formula; method; absolute wavenumber of the transition state's imaginary normal mode [cm⁻¹]; length of the Sn-H bond being cleaved at the first-order saddle point [Å]; length of the Sn-N bond being cleaved at the first-order saddle point [Å]; N···H separation in the TS structure for the nascent bond [Å]
the gas-phase reaction SnH3(NMe2) → SnH2 + HNMe2; PBE0-D3(BJ); 1325; 1.774; 2.168; 1.635